Calculated properties

Kr (Im-3m) by MACE-MPA-0+D3(BJ) (machine-learned potential) -> energy relative to the hcp structure -3.47 meV/atom